| compound | space group | system | lab value | method | computed energy band gap [eV] |
|---|---|---|---|---|---|
| orthorhombic Pb₄S₅Sr | Immm, No. 71 | - | - | HSE06 | 1.50 |
| hexagonal PbSe | P6₃/mmc, No. 194 | (11-20)-oriented surface, 4.2 Å thick layer | bulk PbSe (NaCl type, Fm-3m): band gap 0.26 eV (at L) | HSE06 | 1.82 |
| tetragonal SSiU | P4/nmm, No. 129 | (100)-oriented surface, 3.7 Å thick layer | - | r2SCAN+SOC | 0.00 |
| Fe5Co4Ni | P4/m | - | - | HSE06 | 0.00 |